- Ca2TaWO6 (P21/m): r2SCAN+U E_hull 86 meV/atom, ρ 7.32 g/cm3
- Na3La2PuS6 (C2/m): HSE calculated smallest valence-to-conduction band separation at the same k-point 2.71 eV